1. MgCdHgTe3 (C2221): PET-MAD-S 1.6+D3(BJ) (machine-learned potential) volume 34 Å³ per atom
2. MgCoCu2B (P4/mmm): HSE06 hybrid DFT volume 12 Å³ per atom
3. Ag₁₂NiIn₃ (P4/mmm): MACE-MPA-0 (machine-learned potential) volume 18 Å³ per atom
4. Ba3MoN3 (Cmcm): r2SCAN meta-GGA volume 22 Å³ per atom